Simulation summary

According to rev-vdW-DF2, CHC(C)NCHC adsorbed on Ni(111) has a minimum adsorbate–surface C–Ni distance of 1.82 angstrom, a longest C-C bond length in the adsorbate of 1.46 angstrom, a longest carbon-hydrogen bond length in the adsorbate of 1.11 angstrom and a longest carbon-nitrogen bond length in the adsorbate of 1.38 angstrom.